| crystal | space group | case | functional | remark | result | experimental value |
|---|---|---|---|---|---|---|
| cubic V6SiAs | Pm-3, cubic | - | WC | - | density of states within about 0.2 eV of the Fermi level 1.040 states/eV per atom | - |
| monoclinic PtSnTe4 | P2/m, monoclinic | -2% uniaxial strain parallel to [010] | PBE+D3(BJ) | - | density of states within about 0.2 eV of the Fermi level 0.374 states/eV per atom; energy relative to the unstrained cell 2.725 meV/atom; uniaxial stress, positive in tension -1.522 GPa | - |
| AgNiCu2 | P4mm | - | DFT-PBEsol | doubtful | density of states within about 0.2 eV of the Fermi level 0.519 states/eV per atom | - |
| Ni3Cu3Sn2 | P-6m2 | +4.5% shear strain between [11-20] and [1-100] | DFT (LDA) | - | density of states within about 0.2 eV of the Fermi level 0.511 states/eV per atom; energy relative to the unstrained cell 4.181 meV/atom; shear stress 2.392 GPa | - |
| tetragonal Co2IrTa | P4/mmm, tetragonal | - | MS2 | - | density of states within about 0.2 eV of the Fermi level 0.491 states/eV per atom; mean Fermi velocity 3.821 10⁵ m/s | - |
| tetragonal Cu2Ni2N | P4/mmm, tetragonal | +1.6% uniaxial strain parallel to [110] | DFT-PBEsol | doubtful | density of states within about 0.2 eV of the Fermi level 0.668 states/eV per atom; spin polarisation near the Fermi level -33.66 % | - |
| rhombohedral PbSnNi3S2 | R-3m, rhombohedral | - | DFT (LDA) | - | density of states within about 0.2 eV of the Fermi level 0.522 states/eV per atom | - |
| L10 NiFe | P4/mmm | +5.4% shear strain between [110] and [001] | WC | - | density of states within about 0.2 eV of the Fermi level 0.655 states/eV per atom; mean Fermi velocity 4.469 10⁵ m/s; spin polarisation near the Fermi level -28.36 %; largest spin moment on one atom 2.517 μB; energy relative to the unstrained cell 14.31 meV/atom; shear stress 7.650 GPa | unstrained Fe0.5Ni0.5 (alloy, Fm-3m): ordered moment = 2.54 μB (single crystal, for Fe, 300 K, disordered, neutron scattering) |
| monoclinic Si4C3Ge | Cm, monoclinic | +2% uniaxial strain parallel to [001] | DFT-PBEsol | - | density of states within about 0.2 eV of the Fermi level 0.119 states/eV per atom; energy relative to the unstrained cell 3.721 meV/atom; uniaxial stress, positive in tension 4.607 GPa | - |
| AuAg2Sb2 | Aea2 | - | DFT-PBEsol | - | density of states within about 0.2 eV of the Fermi level 0.308 states/eV per atom | - |
| orthorhombic VTaTi2Si4 | Pmmm, orthorhombic | +2.4% uniaxial strain parallel to [100] | DFT-PBE | - | density of states within about 0.2 eV of the Fermi level 0.601 states/eV per atom | - |
| L12 Pd3Pt | Pm-3m, cubic | - | DFT-r2SCAN | - | density of states within about 0.2 eV of the Fermi level 1.839 states/eV per atom; mean Fermi velocity 2.756 10⁵ m/s | - |
| IrPt2 | Immm | +3% biaxial strain in the (001) plane, other dimensions held | DFT-PBE | doubtful: the average over energy may be far from the value at the Fermi level itself, and can even change the other way | density of states within about 0.2 eV of the Fermi level 1.867 states/eV per atom | - |
| tetragonal In | I4_1/amd, tetragonal | - | DFT-PBEsol | - | density of states within about 0.2 eV of the Fermi level 0.532 states/eV per atom; mean Fermi velocity 13.12 10⁵ m/s | - |
| cubic Sn3As2 | Pn-3m, cubic | 0.5 GPa | DFT-PBE | doubtful: the k-mesh, or the interpolation on it, may be too coarse | density of states within about 0.2 eV of the Fermi level 0.284 states/eV per atom | - |
| Zr6BiSb | P-6m2 | - | DFT-PBE | doubtful: the average over energy may be far from the value at the Fermi level itself, and can even change the other way | density of states within about 0.2 eV of the Fermi level 1.213 states/eV per atom | - |
| tetragonal Pd4CaBaSb4 | I4/mmm, tetragonal | - | vdW-DF-C09 | - | density of states within about 0.2 eV of the Fermi level 0.365 states/eV per atom | - |
| TaW | Pm-3m | - | RPBE | - | density of states within about 0.2 eV of the Fermi level 0.698 states/eV per atom; mean Fermi velocity 7.013 10⁵ m/s | - |
| ZrTi2VC4 | Pmmm | -2.4% biaxial strain in the (001) plane | PBE+SOC | - | density of states within about 0.2 eV of the Fermi level 0.310 states/eV per atom | - |
| orthorhombic Nb2ZrHfN4 | Pmm2, orthorhombic | - | DFT-PBEsol | - | density of states within about 0.2 eV of the Fermi level 0.426 states/eV per atom | - |
| hexagonal MoN | P6_3/mmc, hexagonal | (0001) plane strained biaxially by +1% | DFT-PBEsol | - | density of states within about 0.2 eV of the Fermi level 0.378 states/eV per atom; energy relative to the unstrained cell 4.425 meV/atom; mean in-plane stress, positive in tension 6.998 GPa | - |
| hexagonal Pt2Ge | P6_3/mmc, hexagonal | cell parameters taken from Co2Ge | SCAN | - | density of states within about 0.2 eV of the Fermi level 0.371 states/eV per atom | - |
| monoclinic HgPBr | Cm, monoclinic | (001) plane strained biaxially by -1.5% | DFT (LDA) | - | density of states within about 0.2 eV of the Fermi level 0.180 states/eV per atom; mean Fermi velocity 4.380 10⁵ m/s; energy relative to the unstrained cell 5.472 meV/atom; mean in-plane stress, positive in tension -2.231 GPa | - |
| rock-salt AgF | - | (110) plane strained biaxially by -1% | DFT-PBEsol | doubtful | density of states within about 0.2 eV of the Fermi level 0.215 states/eV per atom | - |
| rock-salt TmAs | Fm-3m, cubic | - | DFT-PBEsol | doubtful: the cells may be in different spin or electronic states, so their differences needn't come from the stated change | density of states within about 0.2 eV of the Fermi level 4.553 states/eV per atom; mean Fermi velocity 0.826 10⁵ m/s; spin polarisation near the Fermi level -88.90 %; largest spin moment on one atom 1.505 μB | - |
| Fe2GaN3 | Imm2 | +2.4% biaxial strain in the (100) plane, other dimensions held | DFT-PBE | - | density of states within about 0.2 eV of the Fermi level 0.630 states/eV per atom; energy relative to the unstrained cell 16.33 meV/atom; mean in-plane stress, positive in tension 10.08 GPa | - |
| rhombohedral ordered Ge2.5Si0.5C | R3m, rhombohedral | - | GFN1-xTB (tight binding) | - | density of states within about 0.2 eV of the Fermi level 0.083 states/eV per atom | - |
| monoclinic NiPdGeSi | P2_1/m, monoclinic | (001) plane strained biaxially by +4.5% | DFT-PBE | - | density of states within about 0.2 eV of the Fermi level 0.339 states/eV per atom; energy relative to the unstrained cell 30.09 meV/atom; mean in-plane stress, positive in tension 6.717 GPa | - |
| orthorhombic TiSiGe | F222, orthorhombic | - | DFT-r2SCAN | - | density of states within about 0.2 eV of the Fermi level 0.343 states/eV per atom | - |
| B20-type MnGe | - | (001) plane strained biaxially by +0.75% | DFT-PBEsol | doubtful | density of states within about 0.2 eV of the Fermi level 0.610 states/eV per atom | - |
| SnBi2P2I2 | R3m | at 1.5 GPa | rev-vdW-DF2 | - | density of states within about 0.2 eV of the Fermi level 0.548 states/eV per atom | - |
| monoclinic InSn | C2/m, monoclinic | - | DFT-PBEsol | - | density of states within about 0.2 eV of the Fermi level 0.472 states/eV per atom; mean Fermi velocity 13.10 10⁵ m/s | - |